Computed values

Si-terminated IrSi(011) slab (axes b < a < c) carrying adsorbed CH2CN by rev-vdW-DF2 (remark: this method missed its lab check) -> formation energy (against CH4(g), NH3(g) and H2(g)) 2.57 eV
cobalt monosilicide in P213, cubic, Ni(Si) by PBEsol (remark: it's magnetic in only some functionals) -> local magnetic moment of the Ni defect atom along the cell's 0.00 μB
aniline adsorbed on bare RuO2(110), not dissociated, surface concentration 0.85E14 cm-2 by vdW-DF2 -> shortest bond from adsorbate N to surface Ru 2.28 Å
otherwise H-passivated Si(001)-2×1 surface, reaction SiHCl3(g) → SiHCl2* + Cl* (dissociative adsorption; SiHCl2 goes to the Ge atom and Cl to the Si atom) at the two atoms of one dimer (bare Si and bare Ge), surface cell area 2.36 nm² by transition-state theory on rev-vdW-DF2//r²SCAN+rVV10 (remark: r2SCAN+rVV10 missed its lab check on barriers) -> log10 of the rate of crossing the barrier in s⁻¹ (from the gas at 1 Torr, per free site, 400 °C) 1.3, log10 of the rate of crossing the barrier in s⁻¹ (from the gas at 1 Torr, per free site, 600 °C) 1.3, log10 of the rate of crossing the barrier in s⁻¹ (from the gas at 1 Torr, per free site, 800 °C) 1.4, log10 of the rate of crossing the barrier in s⁻¹ (from the gas at 1 Torr, per free site, 1000 °C) 1.4, log10 of the rate constant of crossing the barrier in s⁻¹ (from the adsorbed state, 400 °C) 9.7, log10 of the rate constant of crossing the barrier in s⁻¹ (from the adsorbed state, 600 °C) 10.1
Ca-Ta co-doped wurtzite AlN with 8.33% Ca and 4.17% Ta on the cation sites, no applied stress, one quasirandom Al42Ca4Ta2N48 supercell, single-domain homogeneous reversal by way of the h-BN-type structure by HSE06 on r²SCAN+rVV10 geometries -> calculated band gap (at the transition state) 2.89 eV
gas-phase dissociative ionization e⁻ + AlMe(SiH3) → AlMe + SiH3⁺ + 2 e⁻ by ωB97M-V//ωB97X-D3(BJ) (remark: not checked against measurements) -> thermochemical threshold energy at 0 K 9.29 eV
CH3OH* dissociation to CH3O* + H* at the (111) surface of iridium by r²SCAN+rVV10//rev-vdW-DF2 (remark: not checked against measurements) -> reaction energy (each species adsorbed separately) 0.09 eV
amorphous Al2O3 with 7.2 OH/nm², MoO2Cl2 adsorbed on a full inhibitor layer of hexanethiol (bound by HexSH + OH* → C6H13S* + H2O; 4.5 per nm²), less one molecule per cell,, 1.11 nm² surface unit cell by transition-state theory on r²SCAN+rVV10 (remark: not checked against measurements; one patch of a glass that a learned potential made; the slab has a lower form; with estimated vibrations) -> log10 of the rate constant of molecular desorption in s⁻¹ (250 °C) 12.5
pair of neutral Ca and Cu atoms in vacuum, lowest state found, E(AB) − E(A) − E(B) by scalar-relativistic PBE0 (remark: not checked against measurements) -> interaction energy (0.5 Å apart) 1080.0 eV, interaction energy (0.6 Å apart) 562.4 eV, interaction energy (0.7 Å apart) 311.0 eV, interaction energy (0.8 Å apart) 184.1 eV, interaction energy (0.9 Å apart) 114.6 eV, interaction energy (1 Å apart) 72.84 eV
BBB* on Al-terminated Al3Ta(110) by r²SCAN+rVV10//rev-vdW-DF2 (remark: the same calculation in rev-vdW-DF2 missed its lab check) -> formation energy (against BH3(g) and H2(g)) -0.81 eV
Al(C2H5)Cp adsorbed on Al-terminated RuAl(100) by RPBE//rev-vdW-DF2 (remark: the same calculation in rev-vdW-DF2 missed its lab check) -> formation energy (against Al(s), CH4(g) and H2(g)) 8.23 eV
NO3⁻ binding to [Co(H2O)6]³⁺ in water (giving [Co(NO3)(H2O)5]²⁺ + H2O), ligand, in any protonation state: nitrate by ωB97M-V/SMD//B3LYP-D4 with 12 explicit outer waters (remark: this method missed its lab check; the method's mean absolute error on like measurements is 1.8 log units) -> log10 of the binding constant at 25 °C 1.3, standard Gibbs energy of reaction at 25 °C -7.2 kJ/mol
amorphous InGaZnO_x (In/Ga/Zn molar ratio 1/1/2), O atom (bonded to 2 In and 2 Zn; 3.26 Å from the defect) at interstitial H (charge -1; as H on metal; nearest metals Ga at 1.6 Å, Zn at 1.9 Å, Zn at 2.3 Å, In at 3.0 Å and Zn at 3.2 Å) by HSE06 on r²SCAN geometries (remark: such values missed their lab check; a learned potential made the glass; usually not the lowest form at this charge; includes a lasting rearrangement of the glass) -> quadrupole coupling C_Q of ¹⁷O 2.58 MHz
bare Al(111), Cl atom (bonded to Al of the surface) of adsorbed atomic Cl, coverage 0.91 per nm² by r²SCAN ΔSCF on r²SCAN+rVV10 geometries (remark: its lab check passed, but had no case like this) -> core-level Cl 2p3/2 binding energy (from the Fermi level, calibrated to one measured line) 198.12 eV
Al(CH3CH(CH2)CH3)2(CH2CHCH2) adsorbed on Al/Ni-terminated NiAl(110) by detailed balance with unit sticking on r²SCAN+rVV10//rev-vdW-DF2 (remark: the same calculation in rev-vdW-DF2 missed its lab check on binding energies; some starts fell apart, so it may be short-lived) -> log10 of the desorption rate constant in s⁻¹ (200 °C) -0.1, log10 of the desorption rate constant in s⁻¹ (300 °C) 3.2, log10 of the desorption rate constant in s⁻¹ (400 °C) 5.5
Si(001) with an overlayer of SiO2, O atom (bonded to 1 B at 1.37 Å and 1 Si at 1.65 Å with an angle of 131°; bonded to the added B; 2.0 Å into the amorphous SiO2 from the interface) at a Si dangling bond (backed by three O) with B in place of the Si (charge 0; 3.3 Å into the amorphous SiO2 from the interface) in a stack by PBEsol ΔSCF on HSE06 geometries (remark: atoms' shifts narrowly missed their lab check; one small model of the interface) -> core-level O 1s binding-energy shift (relative to the same atom without the defect) 0.33 eV, initial-state part of the O 1s shift (relative to the same atom without the defect) 0.19 eV, final-state (screening) part of the O 1s shift (relative to the same atom without the defect) 0.14 eV